- reaction Co(acac)3* → Co(acac)2* + acac* on Si-terminated CoSi2(111) precovered with 6.1 H per nm², 1.49 nm² cell, acac: acetylacetonate: RPBE//rev-vdW-DF2 (remark: DFT didn't follow the whole path; the clean surface's value is doubtful) ΔE_TS relative to the clean surface (gas-phase reference for both) 0.51 eV
- interstitial oxygen in amorphous indium gallium oxide (In:Ga = 1:5), where at net charge 0 the defect is a peroxide dumbbell, its two O ends bound to Ga at 1.97/2.01 Å and 1.92/2.02 Å respectively: r²SCAN (remark: a learned potential made the glass; not checked against measurements, and a related check on crystals missed; one site in one model; includes a lasting rearrangement of the glass) charge-state transition level (0/−2) referenced to the VBM 0.67 eV
- Co in Fm3̄m, interstitial sulfur (Sᵢ) diffusion, FM state, at the energy maximum along the 3D migration path, S 4-fold coordinated to Co: RPBE (remark: rough, from a coarse k-mesh) relaxation volume 17.4 Å^3
- HfO₂ (amorphous) on WSe₂ (monolayer), O atom (bonded to 3 Hf at 1.99 to 2.18 Å; 3.2 Å from the defect's centre; 6.3 Å into the amorphous HfO2 from the other interface) at an O vacancy (charge +2; 6.4 Å into the amorphous HfO2 from the interface) in a stack: r2SCAN ΔSCF on HSE06+D3(BJ) geometries (remark: atoms' shifts narrowly missed their lab check; one small model of the interface; includes a wider rearrangement of the stack; an unsure alignment; atoms move off their sites; the defect has rebonded away from its first site) O 1s chemical shift relative to the same atom in the absence of the defect 0.50 eV
- nitrogen vacancy (V_N) in the vicinity of the Al₂SiO₅/GaN(0001) interface, in GaN, 6.2 Å from interface 2 (GaN (0001̄), N face, against Al₂SiO₅), 4 Ga neighbours: HISS (remark: one site in one model; the same calculation in HSE06 missed its lab check) Fermi level position above the GaN VBM where the stable charge state changes between +3 and +1 0.81 eV, Fermi level position above the GaN VBM where the stable charge state changes between +1 and 0 3.48 eV, Fermi level position above the GaN VBM where the stable charge state changes between 0 and -1 3.55 eV
- oxygen vacancy near the interface between HfO₂ and Ga-terminated GaAs(001), 0.4 Å into the amorphous HfO2 from interface 2, the lower cation-terminated (001) face of GaAs against HfO2, at a site bonded to 2 Ga + 1 Hf: HISS (remark: one site in one model; shallow levels aren't counted; a lower structure may be missing) stable charge state at the VBM of GaAs 2 e, most stable defect charge when the Fermi energy is at the bottom of the GaAs conduction band 0.00 e
- Al₃Sc in Pm3̄m, self-supporting film (orientation (111), thickness 0.71 nm), 3-layer slab at 300 K, current in the [101̄] direction: RPBE on rescaled r2SCAN geometries (remark: not checked against measurements; very sensitive to the Fermi level) ballistic conductance divided by width (G_b/W) 2.76 G₀/nm, ballistic conductance per unit cross-sectional area 0.298 ×10¹⁵ S/m², ballistic G/A as a fraction of the bulk value 0.531, relative conductivity σ/σ_bulk (constant-τ approximation, same τ for both) 0.199
- bare (101) face of anatase-phase TiO₂, reaction Ti(OiPr)4 → Ti(OiPr)3* + OiPr* (dissociative adsorption), surface supercell of 1.16 nm²: ωB97M-V//r2SCAN+rVV10 (remark: r2SCAN+rVV10 missed its lab check on barriers; a higher saddle may lie on the way; crowded by its periodic images; the saddle covers only a later part of the step; the saddle covers only part of the step) reverse activation barrier E_a(rev) 0.21 eV
- WSi2 in I4/mmm, Si on W's site paired with one W vacancy: r2SCAN + transition-state theory with r2SCAN vibrations (remark: this method missed its lab check on diffusion in compounds; a lower path may exist) lg D of the defect itself, ⊥ c, 300 °C, D in cm² s⁻¹ -43.1
- zinc-blende GaAs in F-43m, C on As's site next to Ga on As's site, charge 0, spin 1/2, about Cs symmetry, nucleus: Ga with 3 Ga at 2.38 to 2.52 Å, part of the defect and with the most spin: HSE06 (remark: probably depends on the cell's size; the isotropic part lacks core polarization) ⁶⁹Ga isotropic hyperfine coupling -120 MHz, ⁶⁹Ga anisotropic hyperfine parameter b (A∥ = a + 2b) 84.6 MHz
- transition state for protolytic cleavage in the gas-phase reaction of MoOCl₄ and CH₃C(O)OH to form MoO(CH₃C(O)O)Cl₃ plus HCl, via the spin-singlet route: ωB97X-D3(BJ) Mo···Cl separation in the bond undergoing cleavage 3.97 Å, Mo-Cl Mayer bond order (breaking bond) 0.06, H···O separation in the bond undergoing cleavage 1.91 Å, H-O Mayer bond order (breaking bond) 0.02, incipient Mo–O bond distance 1.94 Å, Mo–O Mayer bond order (forming bond) 0.87
- rhombohedral LaAlO3 in R-3c, interstitial H, net spin 1 μB at charge 0 and 0 μB at charge -1: HSE06 (remark: one charge is never the lowest (negative U); one vibration describes it poorly; from an extrapolated curve; such barriers missed their lab check, and real ones can be far lower) classical e⁻ capture barrier (CCD curve crossing, q_initial = 0) 0.00 eV
- polar orthorhombic HfO₂ in Pca2₁, hydrogen at an interstitial site complexed with strontium replacing hafnium, charge 0, spin 1/2, about C1 symmetry, nucleus: O with 1 O at 2.06 Å and 4 Hf at 2.18 to 2.32 Å, 2.06 Å from the atom with the most spin: r2SCAN on HSE06 geometries (remark: this charge is never the stable one; the electron may be partly the host's own) e²qQ/h for ¹⁷O -5.40 MHz, ∫(ρ↑ − ρ↓) dV over the atom's Voronoi cell 0.357 electrons
- WO(C₆H₆)(a) → WO(a) + C₆H₆(a) on the tungsten (110) surface: harmonic transition-state theory on RPBE//rev-vdW-DF2 log10 of the backward rate constant in site⁻¹ s⁻¹ at 300 °C and unit coverages 9.6
- IrSi in Pnma, phosphorus at an interstitial site, most stable configuration, P on the site of a displaced Si atom, 6 Ir and 2 Si neighboring P, host Si left off lattice positions, P from PH₃ with H₂ evolution: r²SCAN (remark: not checked against measurements; the lowest interstitial has a host atom off its site, which may take a high barrier to reach; in the undisturbed crystal it would dissolve less, bind to vacancies more strongly and perhaps move faster) solution energy E_sol excluding zero-point energy 1.99 eV, ZPE-corrected solution energy 1.82 eV
- gaseous Ge(NH2)(dmamp), name: amido(1-dimethylamino-2-methyl-2-propoxo)germanium: binary-encounter-Bethe (BEB) theory on Hartree-Fock orbitals with an ωB97M-V threshold (remark: not checked against measurements) total EI cross section (8 eV) 0.0987 Å², total EI cross section (10 eV) 0.664 Å², total EI cross section (12 eV) 1.45 Å², total EI cross section (15 eV) 3.39 Å², total EI cross section (20 eV) 8.38 Å², total EI cross section (30 eV) 16.3 Å²
- amorphous Si3N4 with 4.3 NH2 and 4.3 NH per nm², O atom (in a molecule with no bond to the surface; bonded to H and C; accepting an H bond from N, donating an H bond to N) of intact adsorbed MeOH, coverage 0.86 per nm²: HSE06 ΔSCF on r2SCAN+rVV10 geometries (remark: its lab check passed, but had no case like this; one small patch, and a learned potential made the glass; the surface is metastable, as it has a lower form) BE(O 1s) relative to E_vac of the surface prior to adsorption (single-line experimental calibration) 536.49 eV
- Pt in Fm-3m, Mn on Pt's site at the top of the slip by 1/6[11-2] on (111): RPBE on r2SCAN geometries (remark: not checked against measurements) E_seg at the site nearest the fault plane, negative for binding 0.018 eV, ΔE_seg (most favorable site near the fault, negative = segregation favored) -0.042 eV
- a shorted capacitor of polar (Pca21) HfO2 (001) between Mo-ended MoN(0001) electrodes, 8 cation planes thick, NiAs-type MoN strained to fit the film, abrupt single-domain model, polarization counted from cubic fluorite: TASK on r2SCAN+rVV10 geometries (remark: the same calculation in r2SCAN+rVV10 missed its lab check; the electrode is strained by up to 5.7%; includes any change in the interface's bonding) n-type SBH difference between polarization states (away from minus toward the electrode) -0.69 eV
- dissociation of adsorbed H₂ into 2 adsorbed H on Ir(211) precovered with 2.2 MeCp per nm², A = 1.82 nm²: harmonic transition-state theory on rev-vdW-DF2 (remark: this method missed its lab check on clean surfaces' barriers; it may split as it lands; the barrier may be too high, as the path starts above the reactants' lowest state; the saddle is mainly another motion than the bond's breaking) log10(k_f/s⁻¹) at 200 °C 6.4, log10(k_f/s⁻¹) at 300 °C 7.3, log10(k_f/s⁻¹) at 400 °C 8.0
- antipolar orthorhombic ZrO₂ (space group Pbca) with substitutional calcium at 3.12% of cation sites, charge-compensating vacancies at 1.56% of O sites and uncompensated vacancies at another 3.12% of O sites, fully relaxed, single Zr₃₁CaO₆₁ SQS: LDA (remark: not checked against measurements) calculated energy band gap (counting any defect levels) 1.3 eV
- Ga dangling bond (backed by three N) with added SH near the interface of Al2O3 on Al0.25Ga0.75N(0001), Al₂O₃/Al₀.₂₅Ga₀.₇₅N interface 1, gallium-polar (0001) orientation of the Al₀.₂₅Ga₀.₇₅N, 0.8 Å into the Al₀.₂₅Ga₀.₇₅N: r²SCAN (remark: one site in one model; the site was built around H, so may be tight; a lower structure may be missing; its depth differs with its charge; not checked against measurements) passivation reaction energy (negative if exothermic) exchanging atoms with orthorhombic S8 and H2 molecules (Fermi level at mid-gap of Al0.25Ga0.75N) 0.49 eV, passivation ΔE (exothermic negative) for reaction with H₂S giving off 1/2 H₂, Fermi level at gap center of Al₀.₂₅Ga₀.₇₅N 0.77 eV
- H-passivated Ge(111), reaction Si(SiH3)4(g) + H* → Si(SiH3)3* + SiH4(g) (exchange with a surface group; the two bonds swap partners) at a surface Ge atom, surface supercell of 1.25 nm²: ωB97M-V//r2SCAN+rVV10 (remark: not checked against measurements) reaction energy from separated reactants to separated products -0.70 eV
- Si₃H₈(ads) → SiH₃SiHSiH₃(ads) + H(ads) on NiSi₂(111) (Si termination, Ni precoverage 15.6 nm⁻²), A = 1.15 nm²: rev-vdW-DF2 (remark: this method missed its lab check on clean surfaces' barriers; the barrier may be far too high, as the path may not begin at the reactant's lowest pose; it binds differently on the clean surface) ΔE_TS relative to the clean surface (gas-phase reference for both) -2.76 eV
- α-Al₂O₃, osmium replacing aluminum, charge +3, spin 1, about C1 symmetry, nucleus: Os with 6 O at 1.83 to 1.96 Å, part of the defect and with the most spin: r2SCAN on HSE06 geometries (remark: transition-metal guests' couplings missed their lab check; the orbital term is left out, and may be large; the isotropic part lacks core polarization; in a test radical the isotropic part was over 25% off the all-electron value) dipolar hyperfine coupling constant T of ¹⁸⁹Os (A_∥ = A_iso + 2T) 31.6 MHz
- cubic Y₂O₃, hydrogen at an interstitial site complexed with zirconium replacing yttrium, charge -1, spin 1/2, on the Y site with 6 O at a mean 2.28 Å, about C1 symmetry, nucleus: O with 1 Zr at 2.17 Å and 3 Y at 2.25 to 2.32 Å, 2.17 Å from the atom with the most spin: HSE06 smallest-magnitude principal value of the ¹⁷O hyperfine tensor -3.47 MHz, intermediate-magnitude principal value of the ¹⁷O hyperfine tensor -3.57 MHz, largest-magnitude principal value of the ¹⁷O hyperfine tensor -13.4 MHz, core contribution to the ¹⁷O Fermi contact term 1.66 MHz
- fluorinated monoclinic HfO₂(1̄11) surface at a F coverage of 18.3 nm⁻², reaction HfH* + 3 F* → Hf vacancy + HfHF3(g) at a top Hf atom (originally bonded to 6 F; already out on the surface, 6.3 Å from its lattice site), with surface reconstruction, 1.31 nm² surface cell: r2SCAN+rVV10 (remark: not checked against measurements; the surface has many rebuilt forms, and lower ones may exist; the surface is metastable, as it has a lower form) ΔE_des of the etch product 2.49 eV
- Pb-doped β-Ga₂O₃ (C2/m, 4.17% of Ga sites substituted, 1.6×10²¹ cm⁻³), periodically repeated neutral dopants, site with 6 O neighbors and point symmetry m, r2SCAN lattice constants of the pristine host, no SOC: LAK on r2SCAN geometries (remark: not checked against measurements; another form is close in energy, and other methods may prefer it; the conduction band edge is ill-defined) doping-induced shift of the lowest majority-spin CBM sublevel -1.303 eV, share of spectral weight held by the lowest level resulting from the splitting of the majority-spin CBM 42 %, shift ΔE of the second-lowest CBM-derived majority-spin level upon doping 0.584 eV, spectral weight of the second-lowest level into which the conduction band edge splits, majority spin 57 %
- wurtzite ZnO in P6₃mc, manganese replacing zinc, charge state 0, 5 unpaired spins, defect concentration 1e20 cm⁻³: HSE06 (partly with r2SCAN force constants) + T-matrix and Boltzmann transport (remark: the same calculation in r2SCAN missed its lab check; leaves out scattering by the defect's spin or reorientation; the longest shear waves are probably too slow) average phonon-defect scattering rate at 0.5 THz due to force-constant changes only 0.0046 ns⁻¹, average phonon-defect scattering rate at 1 THz due to force-constant changes only 0.056 ns⁻¹
- rutile-structured TiO₂ with Ti-site co-substitution of 1 In and 1 Ta per 16-f.u. supercell, most stable of the configurations tested, unstressed, monoclinic Cm: r2SCAN+rVV10 (remark: not checked against measurements; the rutile cell can't hold a distortion that may lower it) maximum deviation of oxygen from its ideal crystallographic position 0.18 Å
- GaP (F-43m) with 6.25% of the Ga atoms replaced by Sn (1.5×10²¹ cm⁻³), without spin-orbit coupling, periodic arrangement of neutral dopant atoms, undoped bulk r2SCAN cell dimensions: HSE06 on r2SCAN geometries (remark: this method missed its lab check; the sampled k-points may miss some valleys) electron optical mass in the jellium-doped pure host at equal carrier density 0.405 m_e, unscreened plasma energy ħω_p of the undoped host at the same electron density in jellium 2.29 eV
- orthorhombic antipolar Hf₀.₅Zr₀.₅O₂ (space group No. 61, Pbca) containing lanthanum on 6.25% and tantalum on 6.25% of its cation sites, ε_xx = ε_yy = -2% referred to the polar phase's (001) plane, this phase's own lowest-energy orientation, one SQS realization, Hf₁₄Zr₁₄La₂Ta₂O₆₄: LDA (remark: not checked against measurements) energy referenced to the polar Pca21 film -45.1 meV per formula unit